DFT results

| Formula | Space group | Case | Theory | Remark | Heat of formation [eV atom⁻¹] | experiment |
|---|---|---|---|---|---|---|
| Sn2PbSSe2 | P3m1, trigonal | - | r2SCAN+rVV10 | doubtful: it includes the strain energy of another functional's geometry | -0.5 | - |
| Ti4S4TeSe3 | P3m1, trigonal | atomically thin sheet, 1 ML | PBE+D3(BJ) | - | -1.1 | - |
| WP2 | Cmc21 | - | DFT (PBE) | doubtful: it includes the strain energy of another functional's geometry | -0.4 | - |
| I-Cu2WS4 | I-42m | - | rev-vdW-DF2 | - | -0.5 | - |
| BaSr2Ti3O9 | P-3m1 | - | DFT (PBE) | - | -3.1 | - |
| Ca2CrReO6 | Fm-3m | - | SCAN | doubtful: it includes the strain energy of another functional's geometry | -2.6 | - |
| YLaO3 | P3m1, trigonal | - | DFT-LDA | doubtful: it includes the strain energy of another functional's geometry | -3.8 | - |
| NiCoTiSi6 | I4mm, tetragonal | - | DFT-LDA | - | -0.5 | - |
| ZnMgO2 | Cm, monoclinic | - | DFT-LDA | - | -2.4 | - |
| ZrHfCl8 | P2, monoclinic | - | PET-OMat-S (machine-learned potential) | doubtful: it includes the strain energy of another functional's geometry | -2.0 | - |
| InGaZnO4 | R3m | - | DFT (PBEsol) | doubtful: it includes the strain energy of another functional's geometry | -1.7 | - |
| wurtzite AlSb | - | - | DFT (PBEsol) | - | -0.1 | AlSb (F-43m): formation enthalpy -50.2 kJ/mol |
| InAl3P2As2 | Pm, monoclinic | - | PET-OMat-S (machine-learned potential) | - | -0.5 | - |
| HInO2 | Pmn21 | - | SevenNet-l3i5 (machine-learned potential) | - | -1.4 | - |
| AlIn2Ga3Sb6 | C222 | - | r2SCAN meta-GGA | doubtful: it includes the strain energy of another functional's geometry | 0.0 | - |
| In2PAs | P3m1 | - | DFT (PBE) | - | -0.2 | - |
| MoWTe4 | Cm, monoclinic | atomically thin sheet, 1 ML | DFT-LDA | doubtful: it includes the strain energy of another functional's geometry | -0.1 | - |
| WTaSi4 | Cmmm, orthorhombic | - | DFT (PBEsol) | - | -0.5 | - |
| AgNO2 | Imm2 | - | r2SCAN+D3(BJ) | - | -0.2 | formation enthalpy -44.4 kJ/mol (298.15 K) |
| PdNiK4As4 | C2/m, monoclinic | - | DFT (PBE) | doubtful: it includes the strain energy of another functional's geometry | -0.5 | - |
| MoWTaSi6 | Fmm2, orthorhombic | - | DFT (PBEsol) | - | -0.5 | - |
| BiGaMg4 | R-3m, rhombohedral | - | DFT (PBE) | doubtful: it includes the strain energy of another functional's geometry | -0.1 | - |
| In2Ga3BAl2P8 | Pm, monoclinic | - | PET-MAD-S 1.6 (machine-learned potential) | - | -0.4 | - |
| 4H-SnS2 | P63mc, hexagonal | atomically thin sheet, 1 ML | PET-OMAD-S+D3(BJ) (machine-learned potential) | - | -0.5 | - |
| chalcopyrite GaCuSe2 | - | - | DFT (PBE) | doubtful: it includes the strain energy of another functional's geometry | -0.4 | formation enthalpy -316.6 kJ/mol |
| AlGaPSb | P3m1, trigonal | - | PET-OMat-S (machine-learned potential) | - | -0.2 | - |
| Al4AsP3 | P-43m, cubic | - | DFT (PBE) | doubtful: it includes the strain energy of another functional's geometry | -0.6 | - |
| 1T-VS2 | P-3m1 | sheet, 1 layer | rev-vdW-DF2 | - | -1.0 | - |
| TiZrHfN3 | Imm2, orthorhombic | - | r2SCAN meta-GGA | doubtful: it includes the strain energy of another functional's geometry | -1.9 | - |
| In4Te2SeS | Cm, monoclinic | atomically thin sheet, 1 ML | PET-MAD-S 1.6+D3(BJ) (machine-learned potential) | - | -0.5 | - |
| Sn2KRbO3 | R-3m, rhombohedral | - | SevenNet-0 (machine-learned potential) | - | -1.5 | - |
| TaSi2 | I4/mmm, tetragonal | - | SevenNet-0 (machine-learned potential) | - | -0.3 | TaSi2 (hexagonal, P6222): formation enthalpy -28.5 kcal/mol (298 K) |